Within r²SCAN, a Cu dopant on a Cr site in Ta₂CrC₃ in P3̄m1 (1 in 8) is found to have an energy of substitution of 3.25 eV.